First-principles data

crystal & case & method & remark & result \\
\hline
α-cristobalite SiO₂(101) at a single-silanol coverage of 4.9 groups/nm² & etch step (*O)3Si(OCH3) + H2O(g) → (*O)3Si(OH) + CH3OH(g) (H2O replacing OCH3), periodic slab with a lateral area of 1.63 nm² & r2SCAN+rVV10 & - & E_HOMO − E_vac of the slab (after the step, any gaseous product desorbed) -8.03 eV; E_LUMO − E_vac of the slab (after the step, any gaseous product desorbed) -1.50 eV; change in perpendicular dipole moment per cell from the starting surface to the end of the step (positive towards the vacuum, any evolved gas removed) -0.01 e Å \\
Cl-Si(100) surface (2×1, 1 Cl on each dimer atom) & etch step (*Si)2(*SiCl)Si• + XeF2(g) → (*Si)2(*SiCl)SiF + XeF(g) (the dangling bond taking F from XeF2), periodic slab with a lateral area of 1.18 nm² & r2SCAN+rVV10 & its k-points omit Γ, so the gap may be too wide & HOMO level of the slab before the etch step (E_vac = 0) -6.04 eV; LUMO level of the slab before the etch step (E_vac = 0) -4.92 eV; E_HOMO − E_vac of the slab (after the step, any gaseous product desorbed) -6.27 eV; E_LUMO − E_vac of the slab (after the step, any gaseous product desorbed) -4.77 eV \\